Calculations on Hf3N4 (hafnium nitride) in #227 with mBEEF yield a formation energy of -1.83 eV per atom.
With AM05, we obtain for the Sr-Zr-Pd compound SrZrPd2 in #123 a lowest optical phonon at the zone centre (negative if imaginary) of 66.57 cm⁻¹.
With r2SCAN+rVV10, we obtain for α-GeS (+4.5% shear strain between [010] and [100]) a lowest optical phonon at the zone centre (negative if imaginary) of 43.06 cm⁻¹.
With DFT-r2SCAN, we obtain for GeSi in #8 (at 3 GPa) a lowest optical phonon at the zone centre (negative if imaginary) of 96.04 cm⁻¹.
Calculations on Zr2NbC3 (zirconium niobium carbide) in #139 with DFT-PBEsol yield a volume of 12.1 Å³ per atom.
With WC, we obtain for RhNiZn2 in Fm-3m a density of states within about 0.2 eV of the Fermi level of 0.351 states/eV per atom and a mean Fermi velocity of 5.433 10⁵ m/s.
Calculations on Sr3CaH8 (strontium calcium hydride) in #139 with SevenNet-0 (machine-learned potential) yield a volume of 15.7 Å³ per atom.
With PET-OMat-S (machine-learned potential), we obtain for the Hf-Nb-Mn compound HfNb2Mn3 in #123 an elastic constant C44 of 53.67 GPa, a Poisson's ratio (Hill average) of 0.322, a longitudinal speed of sound in a polycrystal of 5.393 km/s, a transverse speed of sound in a polycrystal of 2.766 km/s and an elastic Debye temperature of 375.2 K.